Simulation summary

Compound & System & Method & Remark & Result \\
\hline
SiCl$_{2}$* → SiCl* + Cl* on Ru(0001) precovered with 15.7 Si/nm² & surface cell area 1.02 nm² & harmonic transition-state theory on RPBE//rev-vdW-DF2 & the layer is metastable & log10 k$_{f}$(200 °C) in s⁻¹ 8.5; log10 k$_{f}$(300 °C) in s⁻¹ 9.1; log10 k$_{f}$(400 °C) in s⁻¹ 9.6; log₁₀(k_−1/s⁻¹), reverse step, per site with θ = 1 for each reacting adsorbate, T = 300 °C 8.8; log10 of the reaction probability per gas-surface collision at 300 °C 0.0 \\
H abstraction from adsorbed SiH$_{3}$OC(CH$_{3}$)(CHC(CH$_{3}$)(O)), giving SiH$_{2}$OC(CH$_{3}$)(CHC(CH$_{3}$)(O))* + H*, on Mo(321) & - & harmonic transition-state theory on r2SCAN+rVV10//rev-vdW-DF2 & the same calculation in rev-vdW-DF2 missed its lab check on barriers; a lower, chelated state may have been missed; it probably has a faster way to split & log10 k$_{f}$(200 °C) in s⁻¹ 11.5; log10 k$_{f}$(300 °C) in s⁻¹ 11.8; log10 k$_{f}$(400 °C) in s⁻¹ 11.9 \\